DFT results

We ran HSE06@PBE on the (10-10) surface of wurtzite ZnS (space group P63mc) (9.8 Å film) and found that its calculated smallest direct gap is 3.464 eV. In experiments on bulk ZnS (2H, P63mc), the band gap is 3.91 eV (2 K, gap at Gamma).

When monoclinic CGeSi4(010) surface (space group Cm, no. 8) (5.4 Å film) is calculated with DFT (PBE) (remark: doubtful: the gap is so narrow that the bands may be crossed or inverted), the calculated smallest direct gap is 0.244 eV.